First-principles data

| compound | theory | nearest-neighbor Os-Os distance (shortest) [Å] |
|---|---|---|
| (20-21)[1-210] symmetric tilt grain boundary of hcp Os | r²SCAN | 2.41 |